Simulation summary

r²SCAN+rVV10 gives a Fm-3m NiSi2(111)/R-3m Bi2Te2Se(0001) stack a shortest interfacial contact distance of 2.92 Å and an interface dipole (ID) of 0.179 eV.
r²SCAN+rVV10 with HSE06 band edges gives P4/nmm CaHI(001) on P63/mmc WSe2(0001) a valence band offset Ev(CaHI) − Ev(WSe2) of -1.51 eV and a conduction band offset Ec(CaHI) − Ec(WSe2) of 0.990 eV.
r²SCAN gives orthorhombic Mg2ZnO3 (space group Immm) a crystal density of 4.75 g/cm^3, an E_hull (compound itself excluded from the hull) of 30 meV atom⁻¹ and a cohesive energy Ec of 4.73 eV atom⁻¹.
r²SCAN+rVV10 gives an I-43d Cu15Si4(100)/Fm-3m TaN(100) stack, lattice match 2 a work of separation per unit area of 2.13 J m⁻², a shortest interfacial contact distance of 1.97 Å and a work function difference (Cu15Si4 minus TaN) of 1.60 eV.
r²SCAN+rVV10 with HSE06 band edges predicts that P63/m Nb3Te4(10-10) on Fm-3m NdN(100) (remark: this method failed a lab check: a barrier's change between two metals on one substrate; 4f levels left out) has an n-type barrier height of -0.445 eV and a p-type barrier height of 0.940 eV.
r²SCAN+rVV10 gives P42/mnm CrO2(110) on Imma Zn2SnO4(001) [spinel (100)] a shortest interfacial contact distance of 1.88 Å and an interface dipole (ID) of 0.679 eV.
r²SCAN+rVV10 predicts that a Pnma Cr3C(001)/P63/mmc Hf(10-10) stack has a work of separation per unit area of 5.61 J m⁻², a shortest interfacial contact distance of 2.28 Å and a work function difference (Cr3C minus Hf) of 0.705 eV.
r²SCAN+rVV10 with HSE06 band edges predicts that a bilayer with BN on top of PtTeS (remark: this method failed a lab check: barrier for holes) has a valence band offset Ev(PtTeS) − Ev(BN) of 0.217 eV.
r²SCAN gives an Y3Ge5/Si(111) stack an interfacial energy σ of -0.247 J m⁻².
r²SCAN+rVV10 with HSE06 band edges gives I4/mmm TiAl3(101) on a R-3m B(11-20) substrate (remark: this method failed a lab check: a barrier's change between two metals on one substrate) an n-type barrier height of 1.50 eV and a p-type barrier height of 0.553 eV.
r²SCAN+rVV10 with HSE06 band edges predicts that P63/mmc AuSn(0001) on an I41/amd CaCrO4(100) substrate (remark: this method failed a lab check: a barrier's change between two metals on one substrate) has an n-type barrier height of 0.276 eV and a p-type barrier height of 3.28 eV.
r²SCAN+rVV10 predicts that a P63/mmc Tb(0001)/C2/m Sc2Si2O7(010) stack, lattice match 2 (remark: this method failed a lab check: work of separation) has a work of separation per unit area of 1.61 J m⁻².
r²SCAN gives cubic Y6Al2N (space group Fm-3m) a K0 of 64 GPa.
r²SCAN predicts that rhombohedral ScZrN2 (space group R-3m) has a crystal density of 5.82 g/cm^3, an E_hull (compound itself excluded from the hull) of 11 meV atom⁻¹, a cohesive energy Ec of 6.92 eV atom⁻¹ and a total density of states (TDOS) at EF of 0.24 per eV per atom.
r²SCAN with hybrid band edges predicts that 4H-SiC with an amorphous Si0.5Zr0.5O1.45N0.36 overlayer (remark: a learned potential made the glass) has a valence band offset (barrier for holes) of 1.39 eV.
r²SCAN+rVV10 predicts that a P6/mmm CoSn(0001)/Fm-3m Cu(100) stack, lattice match 4 has a work of separation per unit area of 3.26 J m⁻², a shortest interfacial contact distance of 2.34 Å and a work function difference (CoSn minus Cu) of 0.136 eV.
r²SCAN+rVV10 with HSE06 band edges predicts that F-43m InP(100) with an I4/mmm BaO2(001) overlayer has a valence band offset Ev(BaO2) − Ev(InP) of -1.34 eV and a conduction band offset Ec(BaO2) − Ec(InP) of 1.14 eV.
r²SCAN+rVV10 predicts that Al(100)/ML WS2 has an unrelaxed W_sep of 0.379 J m⁻², an interlayer spacing at the contact of 3.21 Å, a contact work function of 4.38 eV and a vacuum level shift on adding the 2D layer of 0.112 eV.
HSE06 with r²SCAN's spin-orbit shift gives a bilayer with WTe2 on top of ZrSe2 (remark: unreliable, as it has next to no gap) a calculated band gap Eg of ZrSe2 of 1.08 eV and a calculated band gap Eg of WTe2 of 1.14 eV.
r²SCAN+rVV10 predicts that R32 Ni3Se2(01-12) on R-3m B(11-20) (remark: this method failed a lab check: work of separation) has a work of separation per unit area of 2.41 J m⁻².
r²SCAN+rVV10 predicts that a P-31c Ti3O(0001)/Fm-3m Al(111) stack has a work of separation per unit area of 3.62 J m⁻², a shortest interfacial contact distance of 2.60 Å and a work function difference (Ti3O minus Al) of 0.622 eV.
r²SCAN+rVV10 predicts that a P-3m1 PtTe2(0001)/P4/mmm TiAlN2(001) [rock salt (100)] stack has a work of separation per unit area of 1.23 J m⁻², a shortest interfacial contact distance of 2.88 Å and a work function difference (PtTe2 minus TiAlN2) of 2.85 eV.
r²SCAN+rVV10 gives a P-421m BaTe3(001)/P4/nmm BaHfN2(001) stack a work of separation per unit area of 0.650 J m⁻², a shortest interfacial contact distance of 2.07 Å and an interface dipole (ID) of 2.65 eV.
r²SCAN+rVV10 with HSE06 band edges gives Fm-3m ScSb(100) on Pnma Sb2Se3(101), fit 2 (remark: this method failed a lab check: a barrier's change between two metals on one substrate) an n-type barrier height of 0.195 eV and a p-type barrier height of 1.15 eV.
r²SCAN+rVV10 predicts that an I-42d AgInTe2(001)/P4mm BaTiO3(100) stack has a work of separation per unit area of 0.359 J m⁻², a shortest interfacial contact distance of 2.13 Å and an interface dipole (ID) of 2.74 eV.
r²SCAN predicts that rhombohedral Ca2Pd3O8 (space group R-3m) has a K0 of 129 GPa.
r²SCAN+rVV10 predicts that Pa-3 PdSb2(100) on F-43m LuNiSb(110) has a shortest interfacial contact distance of 2.61 Å and an interface dipole (ID) of 0.927 eV.
r²SCAN+rVV10 predicts that an I41/amd TaBO4(110)/P21/c La2Si2O7(001) stack has a work of separation per unit area of 1.25 J m⁻², a shortest interfacial contact distance of 2.00 Å and an interface dipole (ID) of 0.978 eV.
r²SCAN+rVV10 gives a P42/mnm GeO2(100)/Fd-3m Si(100) stack a shortest interfacial contact distance of 1.68 Å and an interface dipole (ID) of 1.07 eV.
r²SCAN+rVV10 gives a Ccce AuSn4(010)/C2/c BiO2(11-1) stack a shortest interfacial contact distance of 1.96 Å and an interface dipole (ID) of -0.687 eV.
r²SCAN+rVV10 gives R3m InSe(0001) on Pnma BaI2(001) a work of separation per unit area of 0.207 J m⁻², a shortest interfacial contact distance of 3.56 Å and an interface dipole (ID) of -0.161 eV.
r²SCAN predicts that anti-CdI2-type Ta2C has a K0 of 273 GPa.